According to r2SCAN, Hf2PdN [P63/mmc] has a volume of 15 Å³ per atom.

According to PBEsol, ZrNbCN [Pmma] has a volume of 11 Å³ per atom.